First-principles data

## Magnéli phase V₉O₁₇
r2SCAN+U results
rigidity modulus: 105 GPa
modulus of elasticity: 271 GPa
Poisson's ratio: 0.29
volumetric mass density: 4.65 g cm⁻³
bulk modulus: 213 GPa
A^U: 0.42